I-doped 2H-MoSe2 (P63/mmc, 6.25% of Se sites substituted, 2.0×10²¹ cm⁻³), bulk layered material, ordered neutral dopants, lattice constants fixed at pristine r2SCAN+rVV10 values, SOC neglected | LAK on r²SCAN+rVV10 geometries (remark: not checked against measurements; its carriers are neither clearly free nor bound) | calculated VBM-referenced mean energy of the in-gap impurity band (IB) for majority spin 0.92 eV | calculated lower edge of the spin-up (majority) impurity band in the bandgap relative to EV 0.50 eV | calculated top of the majority-spin in-gap impurity band relative to the VBM 1.42 eV | electron occupancy of the in-gap impurity band in the majority-spin channel 70 % | I character of the majority-spin in-gap impurity band 9 % | fraction of the majority-spin in-gap impurity band localized on the nearest neighbors of I 71 %
4H-SiC:Be (P63mc, [Be] = 1.3×10²¹ cm⁻³, 2.78% of Si sites), neutral dopant in a periodic supercell, hexagonal site with 4 C neighbors, undoped r2SCAN lattice parameters, 3m site symmetry, without SOC | HSE06 on r²SCAN geometries (remark: not checked against measurements; another form is close in energy, and other methods may prefer it; its carriers are neither clearly free nor bound; the valence band edge is ill-defined) | calculated VBM-referenced mean energy of the in-gap impurity band (IB) for majority spin 0.10 eV | calculated lower edge of the spin-up (majority) impurity band in the bandgap relative to EV 0.00 eV | calculated top of the majority-spin in-gap impurity band relative to the VBM 0.30 eV | electron occupancy of the in-gap impurity band in the majority-spin channel 50 % | Be character of the majority-spin in-gap impurity band 4 % | fraction of the majority-spin in-gap impurity band localized on the nearest neighbors of Be 30 %
titanium-doped Ga2O3 in the α (R-3c) phase (Ti on 3.12% of Ga sites, 1.3×10²¹ Ti atoms per cm³), neutral dopants repeated periodically, r2SCAN lattice constants of the undoped host, site symmetry 1, SOC neglected | TASK on r²SCAN geometries (remark: not checked against measurements; another form is close in energy, and other methods may prefer it) | calculated VBM-referenced mean energy of the in-gap impurity band (IB) for majority spin 4.34 eV | calculated lower edge of the spin-up (majority) impurity band in the bandgap relative to EV 4.33 eV | calculated top of the majority-spin in-gap impurity band relative to the VBM 4.34 eV | electron occupancy of the in-gap impurity band in the majority-spin channel 100 % | Ti character of the majority-spin in-gap impurity band 88 % | fraction of the majority-spin in-gap impurity band localized on the nearest neighbors of Ti 6 %